{"formula": "near-interface C_O plus H in an a-SiO2/a-InGaZnO4 stack", "case": "1.7 Å into the amorphous InGaZnO4 from interface 1", "xc": "r2SCAN meta-GGA", "remark": "one site in one model; includes a wider rearrangement of the stack; an unsure charge correction; not checked against measurements", "binding energy with respect to atomic H (positive = exothermic binding), q = +5 → +5 [eV]": 4.13}
{"formula": "amorphous gallium zinc oxide with an atomic Ga:Zn ratio of 1:2", "case": "Ga atom (bonded to 4 O at 1.83 to 1.86 Å) (the 2nd highest in coupling of 3 such), defect-free, quenched sample 4", "xc": "LAK on r2SCAN geometries", "remark": "such values missed their lab check; a learned potential made the glass", "⁷¹Ga quadrupole coupling C_Q (eQV_zz/h) [MHz]": 16.3}
{"formula": "Sb diffusing along the (10-11)[1-210] STGB of hcp Ru", "xc": "RPBE", "remark": "the same calculation in r2SCAN missed its lab check", "relative stability of substitutional Sb (energy above the lowest-energy Sb state there) [eV]": 0.00, "energy of substitutional Sb paired with an Ru-site vacancy, relative to the lowest-energy Sb state there [eV]": 1.27}
{"formula": "(110)-oriented BaTiO3/BaSnO3 perovskite superlattice", "case": "3 and 1 cation planes in turn, stress-free, space group Pmm2, pseudocubic axes a ≤ b", "xc": "DFT (PBEsol)", "remark": "not checked against measurements", "mean Ti polar displacement along the a axis [Å]": 0.000, "mean Ti polar displacement ⟨ub⟩ [Å]": 0.000, "average polar displacement of Ti along c [Å]": 0.172}
{"formula": "clean (10-10)-oriented AlN surface", "case": "C atom (in C2H5; bonded to 2 H and C, and to Al of the surface) of reacted GaEt3 (split into C4H10Ga (on Al and N) and C2H5 (on Al)), coverage 1.08 per nm²", "xc": "r2SCAN ΔSCF on r2SCAN+rVV10 geometries", "remark": "not checked against measurements; other products may be lower", "C 1s core-level shift vs. C bonded to 2 H, C and Ga in gas-phase GaEt3 [eV]": -1.77, "C 1s core-level binding energy shift, initial-state term, relative to C bonded to 2 H, C and Ga in triethylgallium vapor [eV]": -0.79, "final-state (screening) part of the C 1s shift (relative to C bonded to 2 H, C and Ga in gaseous GaEt3) [eV]": -0.98}
{"formula": "PSG with a 1:8 P:Si atomic ratio (modeled as Si32P4O74)", "case": "reaction P=O + H2 → P(H)-OH of one molecule with one P=O bond, at one 1.45 Å bond picked as typical, with the attacked P bonded to O at 1.45, O at 1.57, O at 1.58 and O at 1.58 Å, and the double bond's O to 1 P", "xc": "r2SCAN on r2SCAN+rVV10 geometries", "remark": "not checked against measurements; the glass is a bond-switching model", "energy of the molecular precursor state relative to the gas-phase molecule plus the empty glass [eV]": -0.02}
{"formula": "ferroelectric orthorhombic hafnium oxide", "case": "vacancy on the O sublattice next to a Si-for-Hf substitution, charge -3, spin 1/2, on the O site with 3 Hf at a mean 2.10 Å, about C1 symmetry, nucleus: Hf with 7 O at 2.06 to 2.26 Å, 5.48 Å from the atom with the most spin", "xc": "r2SCAN on HSE06 geometries", "remark": "hardly checked against measurements for such a metal; the electron may be partly the host's own; the orbital term is left out, and may be large; the isotropic part lacks core polarization", "A_iso(¹⁷⁷Hf) [MHz]": 19.9, "dipolar ¹⁷⁷Hf hyperfine coupling constant T (A∥ = a_iso + 2T) [MHz]": 0.64}
{"formula": "product complex of the gas-phase reaction Ti(N(CH3)2)4 + Si(NH2)4 → Ti(N(CH3)2)3(NH2) + Si(NH2)3(N(CH3)2)", "case": "singlet; second reactant: a molecular model of an amino group; surface modeled: silicon nitride", "xc": "ωB97X-D3(BJ)", "titanium–nitrogen distance for the bond that the reaction cleaves [Å]": 4.45, "Ti–N Mayer BO (bond cleaved in the reaction)": 0.00, "silicon–nitrogen distance for the bond that the reaction cleaves [Å]": 3.72, "Si–N Mayer BO (bond cleaved in the reaction)": 0.00, "d(Ti–N) for the bond formed by the reaction [Å]": 1.92, "Mayer bond order (MBO) of the Ti–N bond created during the reaction": 1.03}
{"formula": "elementary step SiH2(CH3)2* + * → SiH(CH3)2* + H* on Ni(111)", "xc": "optB88-vdW//rev-vdW-DF2", "remark": "not checked against measurements", "ΔEr (each adsorbed species calculated separately) [eV]": -1.56}
{"formula": "near-interface Si vacancy in Si2N2O/Si(001)", "case": "3.5 Å into the Si from interface 1", "xc": "HSE06 hybrid DFT", "remark": "one site in one model; one charge is only metastable; this method missed its lab check", "ε(-2/-3) − E_VBM, Si [eV]": 1.53}
{"formula": "TiN(111), with a full layer of F in the places of the next N", "case": "recoil ejection of F from the surface, kick along the outward normal to the F atom, which has 3 F-Ti bonds to the surface and lies 0.02 Å below the highest atom, 0.93 nm² cell at 0 K, one trajectory after a recoil of 7.286 eV", "xc": "r2SCAN molecular dynamics", "potential energy gain after 6.41 fs [eV]": 1.00, "potential energy gain after 13.59 fs [eV]": 2.57, "potential energy gain after 20.55 fs [eV]": 3.65, "potential energy gain after 30.39 fs [eV]": 4.64, "potential energy gain after 42.17 fs [eV]": 5.31, "potential energy gain after 53.34 fs [eV]": 5.63}
{"formula": "SiC", "sg": "P63mc", "case": "interstitial C at the Si core of the basal 90° Shockley partial, 4H polytype, Burgers vector 1/3⟨1-100⟩, line along ⟨11-20⟩, glide plane (0001), core structure: glide set, with the single-period reconstruction, one defect per 12.3 Å of line", "xc": "HSE06 on r2SCAN geometries", "remark": "not checked against measurements", "ε(+1/0) − E_VBM in the bulk [eV]": 1.52, "ε(0/-1) − E_VBM in the bulk [eV]": 2.58, "ε(-1/-2) − E_VBM in the bulk [eV]": 2.69}